Formula & System & Theory & Remark & Result \\
\hline
regular In-O bond near the a-Al$_{2}$O$_{3}$/a-InGaZn$_{4}$O$_{7}$ interface & 2.0 Å into the amorphous InGaZn4O7 from interface 2, total charge 0, reaction: In-O + H2O → In-OH + H-O & r2SCAN + harmonic transition-state theory & one path at one site in one model; more than one step, with one saddle converged; only H's modes are counted, with one too many at the saddle; no tunnelling; not checked against measurements & KIE (k$_{H}$/k$_{D}$) of the forward reaction at 125 °C 0.9; KIE (k$_{H}$/k$_{D}$) of the forward reaction at 400 °C 0.9; ratio of reverse rate constants for H and D, k$_{r}$(H)/k$_{r}$(D), at 125 °C 1.0; ratio of reverse rate constants for H and D, k$_{r}$(H)/k$_{r}$(D), at 400 °C 1.0 \\
(0001)-oriented β-Si$_{3}$N$_{4}$ with surface concentrations of 6.0 × 10¹⁴ NH$_{2}$/cm² and 6.0 × 10¹⁴ NH/cm² & surface N atom (bonded to 2 H, and to Si of the adsorbate; accepting an H bond from N, donating an H bond to N; 0.9 Å above the adsorbate-free surface's top heavy atom) beside reacted SiCl2 (turned into Cl2H2NSi (with NH2 from the slab, on Si)), coverage 0.67 per nm² & r2SCAN on r2SCAN+rVV10 geometries & other products may be lower & initial-state Bader charge of N (no core hole) -1.65 e; Bader charge on N in the core-hole state, including the charge of the hole -1.46 e \\
a-InGaZnO$_{4}$ obtained at a quenching rate of 3 K ps⁻¹ & O atom (bonded to 2 Ga and 1 Zn; 3.17 Å from the defect) at interstitial H (charge -1; as H on metal; nearest metals Zn at 1.6 Å, Zn at 1.8 Å, Ga at 2.8 Å, Ga at 3.0 Å and In at 3.1 Å) & DFT-r2SCAN & such values missed their lab check; a learned potential made the glass; usually not the lowest form at this charge & ¹⁷O quadrupole coupling constant (C_Q) -4.98 MHz; asymmetry η$_{Q}$ of the quadrupole coupling tensor 0.68 \\
Al(N(CH$_{3}$)$_{2}$)2Cl surface species on the Al-terminated (100) facet of RuAl & - & rev-vdW-DF2 & - & adsorption-induced change in zero-point energy 0.06 eV; Bader net charge Q$_{ads}$ -0.51 e; work-function difference between the surface with and without the adsorbate, one adsorbate per 1.07 nm² -0.07 eV; highest adsorbate normal-mode frequency (harmonic approximation) 3015 cm⁻¹ \\
wurtzite Al$_{0.67}$Sc$_{0.33}$N with oxygen substituted on 6.25% of anion sites and a compensating cation-vacancy concentration of 2.08% of cation sites & stress-free, one quasi-random Al31Sc16N45O3 cell & DFT-HSE06 & the same calculation in r2SCAN+rVV10 missed its lab check & optical dielectric constant normal to the c-axis 4.61; high-frequency relative permittivity ε$_{∞}$ along c 4.77 \\
reactant complex of the gas-phase oxidative addition Ir(acac)(cod) + HCl → IrH(acac)(cod)Cl & singlet; acac: acetylacetonate, cod: 1,5-cyclooctadiene & PW6B95-D3(BJ)//ωB97X-D3(BJ) & not checked against measurements & ΔH(298 K) relative to separated reactants -33.0 kJ mol⁻¹ \\
a single Ir adatom on Cu(100) under 3% of biaxial tension & - & transition-state theory on PBEsol with r2SCAN+rVV10's prefactor & not checked against measurements & surface-diffusion hop rate per path, lowest-barrier direction, 25 °C 1.2e-09 s⁻¹; surface-diffusion hop rate per path, lowest-barrier direction, 100 °C 2.4e-05 s⁻¹; surface-diffusion hop rate per path, lowest-barrier direction, 250 °C 1.9 s⁻¹; surface-diffusion hop rate per path, lowest-barrier direction, 400 °C 1000 s⁻¹ \\
low quartz (SiO$_{2}$) & complex of a phosphorus substitutional on silicon and a sulfur substitutional on oxygen, charge +1, C1 symmetry & HSE06 at r2SCAN's lattice & - & average P–O bond length over 3 bonds to the defect P 1.536 angstrom \\